Calculated properties

PBE predicts that Y2InSn5 (I4/mmm) has a formation enthalpy of -0.4 eV/atom.
AM05 gives hexagonal MnFeP (P-62m) (remark: doubtful: it includes the strain energy of another functional's geometry) a formation enthalpy of -0.6 eV/atom.
PBEsol gives NbTiCa$_{2}$O$_{6}$ (Pmm2, #25) a formation enthalpy of -3.0 eV/atom.
PBE predicts that hexagonal dysprosium manganese tin germanide (DyMn6Sn4Ge2) (P6/mmm, No. 191) has a formation enthalpy of -0.2 eV/atom.